First-principles data

Formula & Symmetry & Theory & Remark & Result \\
\hline
orthorhombic V3CAs & No. 63 & DFT-r2SCAN & - & net spin moment 0.00 Bohr magnetons per atom \\
rhombohedral Sc4N3 & No. 166 & DFT-r2SCAN & - & average volume per atom 13.4 Å³ per atom \\
monoclinic Na2Cd2TeO6 & No. 12 & the Bethe-Salpeter equation for an X-ray absorption spectrum (on r2SCAN's bands) & at one of O's 2 sites & O K-edge XANES first-peak cross section (BSE) 1.27 Mb \\
rhombohedral ditin trioxide (Sn2O3) & No. 148 & DFT-HSE06 & - & theoretical lowest direct bandgap 3.51 eV; theoretical SOC-corrected band gap 3.21 eV \\
monoclinic HfVO4 & No. 13 & HSE06, on the structure from r2SCAN+U, of the electrons alone, at long wavelengths & - & refraction index 2.315; birefringence magnitude 0.149 \\
tetragonal SrMnCl4 & No. 88 & r2SCAN+U+rVV10 & - & site magnetic moment (max.) 4.38 μB; net magnetization 0.00 T; energy of the lowest non-ferromagnetic order relative to the ferromagnetic state -2 meV per magnetic atom \\
monoclinic CdZn2S3 & No. 9 & r2SCANh & - & average volume per atom 21.3 Å³ per atom \\
La3N2Se & P-3m1 & DFT-r2SCAN & - & MFP below which phonons contribute 50% of κ_lat at 300 K (r²SCAN, BTE) 15.4 nm; four-phonon scattering rate of heat-carrying phonons normalized to their total rate at 300 K (Boltzmann equation, r2SCAN functional) 9.2 % \\